Computed values

Compound & System & Functional & Remark & Isotropic ¹⁸¹Ta hyperfine coupling a [MHz] \\
\hline
ferroelectric orthorhombic hafnium dioxide & carbon replacing oxygen complexed with tantalum replacing hafnium, charge 0, spin 1/2, on the O site with 3 Hf at a mean 2.10 Å, about C1 symmetry, nucleus: Ta with 1 C at 1.96 Å and 6 O at 2.04 to 2.25 Å, part of the defect, 1.96 Å from the atom with the most spin & HSE06 hybrid DFT & transition-metal guests' couplings missed their lab check; this charge is never the stable one; much of the isotropic part may be the PAW potential's error; the PAW potential made test molecules' isotropic parts too large; the electron may be partly the host's own; the orbital term is left out, and may be large; the isotropic part lacks core polarization; in a test radical the isotropic part was over 25% off the all-electron value & -64.4 \\